First-principles data

Compound & Space group & Case & Theory & Remark & Result \\
\hline
monoclinic Ba2Ru3O8 & C2/m & - & HSE & - & calculated band-gap energy 1.93 eV \\
Sc4SbTe4 & C2/m & - & r²SCAN & - & ρ 5.35 g/cc; ΔE vs. competing phases 8 meV atom⁻¹; cohesive energy (E_coh) 4.45 eV atom⁻¹; electronic density of states at the Fermi level N(EF) 0.31 per eV per atom \\
CuGa3P2Se2 & P-4m2 & temperature: 300, bands: hse06, carriers: electrons, doping: 19 & AMSET (r²SCAN's bands fitted to HSE06's, with spin-orbit coupling) & - & n-type carrier mobility at room temperature computed with AMSET 1120 cm2/V·s; electron drift mobility along the second-best axis at room temperature from AMSET 1165 cm2/V·s; polar optical phonon (POP) fraction of intrinsic electron scattering at room temperature 93 %; intrinsic electron–polar-phonon scattering rate at room temperature 8.8 per ps; μe (n = 10¹⁹ cm⁻³, 300 K, AMSET) 538 cm2/V·s; electrical conductivity at an electron concentration of 10¹⁹ cm⁻³ and 300 K (AMSET) 862 S/cm \\
Sr2Bi2O2S3 & C2/m & - & HSE & - & highest Γ-point phonon frequency without LO–TO splitting (HSE06) 591 cm-1; integrated molar absorption coefficient of the strongest IR line at the HSE06 level 1459 km/mol per formula unit; total IR intensity per unit volume (HSE06) 33.17 km/mol per Å³; fraction of the total IR intensity in the strongest line (HSE06) 21 % \\
C15b ZrCu5 & - & - & r²SCAN & - & K0 156 GPa \\
orthorhombic Ba2IrO3 & Immm & - & r²SCAN & - & ΔEf -2.13 eV atom⁻¹ \\
tetragonal GaGe2Sb & I-42d & - & r²SCAN+rVV10 & - & modulus of rigidity 40 GPa; Young modulus 98 GPa \\
hexagonal Sc3AlN2 & P63/mmc & - & GGA-PBEsol & - & atomic volume 14.2 A^3/atom \\
hexagonal DyCuSn & P63mc & wavelength: 231, thickness: 10 & r²SCAN, for the best-conducting or the mean polarisation & above a zero of ε1 at 0.45 eV that is too damped to count & lowest plasmon energy for the most conductive or the average polarisation 13.99 eV \\
cubic Ni7Ga & Fm-3m & - & r²SCAN & - & ΔEf -0.12 eV atom⁻¹ \\
tetragonal CuGa3As2Te2 & P-4m2 & - & Boltzmann equation in r²SCAN+rVV10 & - & ratio of coherence conductivity κc to total lattice thermal conductivity κL at room temperature (BTE with the r2SCAN functional) 0.49 %; κL,max/κL,min at room temperature (r2SCAN, BTE) 1.60; worst-direction phonon thermal conductivity kph at room temperature (Boltzmann transport, r2SCAN) 9.76 W/m·K; average frequency-normalised phonon broadening at room temperature from r2SCAN including dispersion interactions 0.8 %; directionally averaged lattice thermal conductivity κL at room temperature from the r2SCAN phonon BTE 13.63 W/m·K \\
triclinic CdIn3AsTe4 & P1 & - & DD-r²SCANH with spin-orbit coupling & - & calculated band-gap energy 1.26 eV \\